First-principles data

DFT-PBEsol predicts that Pb substituting for Ga in NaIn2GaF6 [Fm-3m] (1 in 4) has a total spin magnetic moment of the cell of 1 μB and a largest on-site spin moment of 0.091 μB.
r²SCAN+rVV10 predicts that a substitutional titanium impurity at the gallium site (site 1 of 2) in epsilon-gallium selenide (substituted fraction x = 1/16) has a total spin magnetic moment of the cell of 1 μB and a largest on-site spin moment of 0.784 μB.
BEEF-vdW gives a neutral As vacancy (site 3 of 4) in Al4B3P3As4 [R3m] (56-atom cell) a total spin magnetic moment of the cell of 1 μB and a largest on-site spin moment of 0.267 μB.
PBEsol+SOC predicts that a substitutional manganese impurity at the bismuth site in trirutile MgBi2O6 (substituted fraction x = 1/8) has a total spin magnetic moment of the cell of 2.018 μB, a largest on-site spin moment of 2.117 μB and a largest orbital moment magnitude on any atom of 0.024 μB.
mBEEF gives a substitutional chromium impurity at the silicon site in tribarium silicate [I4/mcm] (substituted fraction x = 1/4) a total spin magnetic moment of the cell of 1.999 μB and a largest on-site spin moment of 1.815 μB.
r²SCAN+rVV10 predicts that Cu substituting for Sn in SnO [Pca21] (1 in 16) has a total spin magnetic moment of the cell of 1 μB and a largest on-site spin moment of 0.622 μB.
DFT-PBEsol predicts that Ce substituting for Ta in Ta2O5 [Pmmn] (12.5% Ce) (remark: doubtful: the moment doesn't fit the electron count, so bands are partly filled on this k-mesh) has a total spin magnetic moment of the cell of 0.625 μB and a largest on-site spin moment of 0.075 μB.
DFT (LDA) predicts that a substitutional gallium impurity at the silicon site in Cu2MnSiS4 [I-42m] (substituted fraction x = 1/5) has a total spin magnetic moment of the cell of 24 μB and a largest on-site spin moment of 4.579 μB.
AM05 predicts that a substitutional sulfur impurity at the oxygen site (next to 1 Mn and 2 Ti) in TiMnO4 [P21/c] (substituted fraction x = 1/24) has a total spin magnetic moment of the cell of 0.027 μB and a largest on-site spin moment of 2.579 μB.
DFT-PBEsol predicts that a neutral Cu-on-Ni antisite (next to 6 Cu and 6 Ni) in Ni5Cu4 [I4/mmm] (27-atom cell) (remark: doubtful) has a total spin magnetic moment of the cell of 1.711 μB.
DFT-PBEsol predicts that a neutral calcium-site vacancy in potassium calcium bromide [R-3] (periodic cell with 30 atoms) has a total spin magnetic moment of the cell of 1.999 μB and a largest on-site spin moment of 0.243 μB.
DFT-PBEsol predicts that Rh substituting for Si in cubic CaSiO3 perovskite [Pm-3m] (1 in 8) has a total spin magnetic moment of the cell of 1 μB and a largest on-site spin moment of 0.432 μB.